Task: estimate the HISS result for the (110) face of Ti4TaAl5 (space group P4/mmm) (4.0-Å-thick slab).
Answer: density of electronic states g(E) within roughly 0.2 eV on either side of the Fermi level 0.765 states/eV per atom

Task: estimate the rMS-RPBEl result for a two-dimensional (2D) nanosheet of CoSe (space group R-3m) (thickness of 4 layers).
Answer: density of electronic states g(E) within roughly 0.2 eV on either side of the Fermi level 0.888 states/eV per atom

Task: estimate the HSE06 hybrid DFT result for the (110) face of TaIrSi (space group Pnma) (6.5-Å-thick slab).
Answer: density of electronic states g(E) within roughly 0.2 eV on either side of the Fermi level 0.349 states/eV per atom

Task: estimate the HSE06 hybrid DFT result for the (100) face of CaRh2GeP (space group I4mm) (6.0-Å-thick slab) (remark: doubtful).
Answer: density of electronic states g(E) within roughly 0.2 eV on either side of the Fermi level 0.313 states/eV per atom

Q: What does r²SCAN+rVV10 give for the (100) face of CrPtNi3 (space group C2/m) (19.0-Å-thick slab)?
A: The density of electronic states g(E) within roughly 0.2 eV on either side of the Fermi level is 1.397 states/eV per atom.

Task: estimate the DFT (PBEsol) result for the (100) face of ScAu3 (space group Pmmn) (9.6-Å-thick slab).
Answer: density of electronic states g(E) within roughly 0.2 eV on either side of the Fermi level 0.512 states/eV per atom

Task: estimate the DFT-LDA result for the (110) face of NbNi2Zn3 (space group P4/mmm) (8.1-Å-thick slab).
Answer: density of electronic states g(E) within roughly 0.2 eV on either side of the Fermi level 0.602 states/eV per atom

Task: estimate the DFT-LDA result for the (001) surface of MgCo4Ge6 (space group I-42m) (12.9 Å film).
Answer: density of electronic states g(E) within roughly 0.2 eV on either side of the Fermi level 0.409 states/eV per atom

Q: What does vdW-DF-cx give for the (100) face of TiIrAl2 (space group I-4m2) (7.8-Å-thick slab)?
A: The density of electronic states g(E) within roughly 0.2 eV on either side of the Fermi level is 0.511 states/eV per atom.

Q: What does DFT (PBEsol) give for the (001) face of SrIrIn2Ga2 (space group Pmma) (7.3-Å-thick slab) (remark: doubtful)?
A: The density of electronic states g(E) within roughly 0.2 eV on either side of the Fermi level is 0.826 states/eV per atom.

Q: What does optB86b-vdW give for TiVMoCo (space group P4mm)?
A: The density of electronic states g(E) within roughly 0.2 eV on either side of the Fermi level is 0.944 states/eV per atom and the average Fermi velocity is 2.180 10⁵ m/s.

Task: estimate the optB88-vdW result for the (100) face of PtSnTe (space group Pca21) (13.0-Å-thick slab).
Answer: density of electronic states g(E) within roughly 0.2 eV on either side of the Fermi level 0.403 states/eV per atom